Crystal	Space group	Case	Method	Remark	Result
tetragonal La2FeCoSi2	P-4m2	-	revPBE	-	density of electronic states g(E) within roughly 0.4 eV on either side of the Fermi level 0.667 states/eV per atom
Ge3Sn	P3m1	As substituting for Ge (next to 1 Ge and 3 Sn), 1 in 27	PBEsol	-	density of electronic states g(E) within roughly 0.4 eV on either side of the Fermi level 0.158 states/eV per atom
Cu3Au-type MnZn3	-	neutral H_i defect, 32-site supercell	vdW-DF-C09	not the ground state	density of electronic states g(E) within roughly 0.4 eV on either side of the Fermi level 0.526 states/eV per atom; spin polarization near the Fermi level -21.82 %; M_tot per cell 20.83 μ_B; maximum spin magnetic moment on a single atom 2.846 μ_B
Ni2PSbS2	P21	-	PBE	-	density of electronic states g(E) within roughly 0.4 eV on either side of the Fermi level 0.499 states/eV per atom
W3Ge2Si4	Fmm2	neutral Ge vacancy, 27-atom cell	PBEsol	-	density of electronic states g(E) within roughly 0.4 eV on either side of the Fermi level 0.346 states/eV per atom
Zr2TaC2N	I4/mmm	-	MS2	-	density of electronic states g(E) within roughly 0.4 eV on either side of the Fermi level 0.280 states/eV per atom
TaMoCo6	P4/mmm	-	r2SCAN+rVV10	-	density of electronic states g(E) within roughly 0.4 eV on either side of the Fermi level 0.564 states/eV per atom; spin polarization near the Fermi level -36.68 %; maximum spin magnetic moment on a single atom 0.689 μ_B
cubic Li2PdAl	F-43m	neutral Vac_Li defect (next to 4 Al and 4 Li), 64-site supercell	PBE	-	density of electronic states g(E) within roughly 0.4 eV on either side of the Fermi level 0.384 states/eV per atom
Zr2CN	R-3m	-	PBE	-	density of electronic states g(E) within roughly 0.4 eV on either side of the Fermi level 0.247 states/eV per atom
tetragonal Hf2AgCd	P4mm	ε_biaxial = -1.5%, strain plane (001)	PBE	-	density of electronic states g(E) within roughly 0.4 eV on either side of the Fermi level 0.488 states/eV per atom
monoclinic Zr8CN7	C2/m	B_N defect (site 3 of 4), 7.14% B substitution	PBE	-	density of electronic states g(E) within roughly 0.4 eV on either side of the Fermi level 0.307 states/eV per atom
monoclinic TiSnS4	P2/m	Nb_Sn defect, site fraction 1/4	PBE	-	density of electronic states g(E) within roughly 0.4 eV on either side of the Fermi level 0.240 states/eV per atom
tetragonal Mn2GaAlSn2	P4mm	-	PBEsol	-	density of electronic states g(E) within roughly 0.4 eV on either side of the Fermi level 0.600 states/eV per atom; spin polarization near the Fermi level -15.58 %; maximum spin magnetic moment on a single atom 2.205 μ_B
trigonal Si2GeC	P3m1	-	r²SCAN	-	density of electronic states g(E) within roughly 0.4 eV on either side of the Fermi level 0.188 states/eV per atom
trigonal PtSeTe	P3m1	P_Se defect, 25% P substitution	r2SCAN+D3(BJ)	-	density of electronic states g(E) within roughly 0.4 eV on either side of the Fermi level 0.256 states/eV per atom
trigonal CuZnS2	P3m1	neutral Zn_Cu defect, biaxial ε∥ = +2% on (0001), 36 atoms/cell	PBEsol	-	density of electronic states g(E) within roughly 0.4 eV on either side of the Fermi level 0.468 states/eV per atom
InMnO3	P63/mmc	neutral O vacancy (4-fold site), 30-atom cell	r²SCAN	not the ground state	density of electronic states g(E) within roughly 0.4 eV on either side of the Fermi level 0.107 states/eV per atom; spin polarization near the Fermi level 97.86 %; M_tot per cell 24 μ_B; maximum spin magnetic moment on a single atom 3.536 μ_B
InGa6As2Sb5	R3m	Se substituting for Sb (site 2 of 5), 5% Se	r²SCAN	-	density of electronic states g(E) within roughly 0.4 eV on either side of the Fermi level 0.083 states/eV per atom
1T-PtTe2	-	neutral Vac_Te defect, 27-site supercell	PBEsol	doubtful	density of electronic states g(E) within roughly 0.4 eV on either side of the Fermi level 0.420 states/eV per atom
hexagonal TaMoS4	P-6m2	neutral Mo_Ta defect, 24-site supercell	PBE+D3(BJ)	-	density of electronic states g(E) within roughly 0.4 eV on either side of the Fermi level 0.282 states/eV per atom
TaHfCo3Ga	P-6m2	-	r²SCAN	-	density of electronic states g(E) within roughly 0.4 eV on either side of the Fermi level 1.083 states/eV per atom
orthorhombic ZrTiSi2	Pmc2_1	-	PBE	-	density of electronic states g(E) within roughly 0.4 eV on either side of the Fermi level 0.371 states/eV per atom
GaB5P3As3	P3m1	Ge substituting for B (site 3 of 5), 1 in 15	GFN1-xTB (tight binding)	-	density of electronic states g(E) within roughly 0.4 eV on either side of the Fermi level 0.087 states/eV per atom
hexagonal MgGa3	P6_3/mmc	neutral Vac_Mg defect, 24-site supercell	PBEsol	doubtful	density of electronic states g(E) within roughly 0.4 eV on either side of the Fermi level 0.394 states/eV per atom
orthorhombic RuRhCoAl3	Amm2	neutral Vac_Al defect (next to 6 Al, 2 Co, 2 Rh and 4 Ru), 24-site supercell	PBEsol	-	density of electronic states g(E) within roughly 0.4 eV on either side of the Fermi level 0.602 states/eV per atom
monoclinic ZrTi3Si3Ge	Pm	neutral Ti_Zr defect, 32-site supercell	PBE	-	density of electronic states g(E) within roughly 0.4 eV on either side of the Fermi level 0.428 states/eV per atom
cubic Pt7Au	Fm-3m	Ni_Pt defect (next to 12 Pt), site fraction 1/28	r²SCAN	-	density of electronic states g(E) within roughly 0.4 eV on either side of the Fermi level 1.159 states/eV per atom; spin polarization near the Fermi level -9.54 %; maximum spin magnetic moment on a single atom 1.111 μ_B
hexagonal RuBr3	P6_3/mcm	-	r2SCAN+rVV10	doubtful	density of electronic states g(E) within roughly 0.4 eV on either side of the Fermi level 0.569 states/eV per atom
ZrTi2	P6/mmm	Y substituting for Zr, 25% Y	PBE+SOC	-	density of electronic states g(E) within roughly 0.4 eV on either side of the Fermi level 1.104 states/eV per atom
trigonal TaWAl10	P312	neutral Vac_Al defect (site 1 of 5), 36-site supercell	r²SCAN	doubtful	density of electronic states g(E) within roughly 0.4 eV on either side of the Fermi level 0.352 states/eV per atom
NiAs-type TiS	-	Mo_Ti defect, site fraction 1/18	r²SCAN	-	density of electronic states g(E) within roughly 0.4 eV on either side of the Fermi level 0.619 states/eV per atom
monoclinic Co3NiGe2	Pm	-	r²SCAN	-	density of electronic states g(E) within roughly 0.4 eV on either side of the Fermi level 0.609 states/eV per atom; spin polarization near the Fermi level -32.37 %; maximum spin magnetic moment on a single atom 1.268 μ_B